First-principles data

A Cr_V center in WV2 in I4/mmm (1/18 substitution) was studied in HSE, where its density of states within about 0.4 eV of the Fermi energy equals 0.943 states/eV per atom.
Within LDA, CuZn3S4 in P-43m (remark: doubtful: the average over energy may be far from the value at the Fermi level itself, and can even change the other way) is found to have a density of states within about 0.4 eV of the Fermi energy of 0.488 states/eV per atom.
Al2Pd8Hf in Immm was studied in SOGGA, where its density of states within about 0.4 eV of the Fermi energy equals 0.358 states/eV per atom.
An O_N center (next to 3 Nb and 3 Ti) in Nb2Ti2CN3 in C2/m (8.33% O substitution) was studied in r²SCAN+SOC, where its density of states within about 0.4 eV of the Fermi energy equals 0.327 states/eV per atom.
Within GGA-PBEsol, a Te_Bi center (next to 4 Bi and 4 La) in Bi2GaLa in P6/mmm (1/24 substitution) is found to have a density of states within about 0.4 eV of the Fermi energy of 0.306 states/eV per atom.
Y5LaAs6 in C2/m was studied in BEEF-vdW, where its density of states within about 0.4 eV of the Fermi energy equals 0.120 states/eV per atom.
Within r²SCAN, VKH2Cl2 in P4/mmm is found to have a density of states within about 0.4 eV of the Fermi energy of 0.436 states/eV per atom, a degree of spin polarisation around EF of 100 % and a largest single-site spin moment (m_max) of 1.801 Bohr magnetons.
A neutral Si-on-As antisite in MgRh6SiAs3 in P-6m2 (33-atom cell) was studied in GGA-PBEsol, where its density of states within about 0.4 eV of the Fermi energy equals 0.440 states/eV per atom.
Within vdW-DF-cx, a Vac_In^× center (12-fold site) in In7Pt2Ca in I4/mmm (cell size N_atoms = 30) is found to have a density of states within about 0.4 eV of the Fermi energy of 0.421 states/eV per atom.
Sc substituting for Nb in Nb3Au in Pm-3n (1 in 24) was studied in HSE, where its density of states within about 0.4 eV of the Fermi energy equals 0.909 states/eV per atom.
Within GGA-PBEsol, an O_i^× center in Bi2PrO4Br in P4/mmm (cell size N_atoms = 32) is found to have a density of states within about 0.4 eV of the Fermi energy of 0.751 states/eV per atom, a degree of spin polarisation around EF of 93.15 % and a largest single-site spin moment (m_max) of 1.643 Bohr magnetons.
A S_O center (next to 2 Mg and 2 V) in V2MgO4 in Imma (1/16 substitution) was studied in r²SCAN, where its density of states within about 0.4 eV of the Fermi energy equals 0.233 states/eV per atom, its degree of spin polarisation around EF equals 99.99 %, its total magnetic moment per cell equals 16 Bohr magnetons and its largest single-site spin moment (m_max) equals 1.788 Bohr magnetons.